Within one-shot HSE06 on r2SCAN+rVV10 orbitals and geometries, an unsupported 2-cation-layer Hf0.5Zr0.5O2 (001) slab cleaved from the tetragonal P42/nmc phase (cations ordered in alternating Hf and Zr planes, 2 H2O added to each face of the 26 Å² surface cell, Miller indices for a 3.6 × 3.6 × 5.2 Å cell) (remark: the same calculation in r2SCAN+rVV10 missed its lab check; it may have no barrier to the lower form; only metastable) is found to have a surface energy (mean of both faces, relative to the crystal and free H2O at 0 K) of 0.1 J/m².